First-principles data

According to RPBE//r2SCAN+rVV10, the reaction O-H* + Ta(OEt)5 → O-Ta(OEt)4* + EtOH (first ligand exchange) on hydroxylated α-Al2O3(0001), with 15.3 bridging OH per nm² (1.37 nm² cell) (remark: r2SCAN+rVV10 missed its lab check on barriers; the path ends above the lowest product, and the step's own rise may be far lower) has an overall barrier (largest rise from any state to a later one, desorption included) of 1.19 eV.

According to binary-encounter-Bethe (BEB) theory on G0W0 levels//ωB97X-D3(BJ), gaseous Ga(OMe)2 (name: dimethoxogallium) (remark: not checked against measurements) has an electron energy at the peak of the ionization cross section of 82 eV.